{"compound": "(010)-oriented SnAu2In2 surface", "space_group": "P2_1/m, #11", "system": "9.4 Å film", "method": "PBEsol", "surface energy per unit area [J m⁻²]": 0.7}
{"compound": "UHg2", "space_group": "P6/mmm", "system": "(10-10) surface, 17.6 Å film", "method": "PBEsol", "surface energy per unit area [J m⁻²]": 1.2}
{"compound": "(010)-oriented SnZn2As3 surface", "space_group": "Cc, #9", "system": "6.1 Å film", "method": "HSE06", "remark": "doubtful: it includes the strain energy of another functional's geometry", "surface energy per unit area [J m⁻²]": 0.7}
{"compound": "(110)-oriented Au2MnMg surface", "space_group": "P4/mmm, #123", "system": "9.1 Å film", "method": "PBEsol", "surface energy per unit area [J m⁻²]": 1.1}
{"compound": "(100)-oriented Sc5SiSe4 surface", "space_group": "I4/m, #87", "system": "17.1 Å film", "method": "optB88-vdW", "remark": "doubtful: it includes the strain energy of another functional's geometry", "surface energy per unit area [J m⁻²]": 1.0}
{"compound": "(100)-oriented AuFrSe surface", "space_group": "Cmcm, #63", "system": "10.9 Å film", "method": "sX-LDA", "remark": "doubtful: it includes the strain energy of another functional's geometry", "surface energy per unit area [J m⁻²]": 0.2}
{"compound": "(101)-oriented PdRuTi4 surface", "space_group": "P4/mmm, #123", "system": "11.7 Å film", "method": "MACE-MPA-0 (machine-learned potential)", "surface energy per unit area [J m⁻²]": 2.2}
{"compound": "(11-20)-oriented Mo2TiSiC4 surface", "space_group": "P3m1, #156", "system": "6.6 Å film", "method": "r2SCAN", "surface energy per unit area [J m⁻²]": 1.9}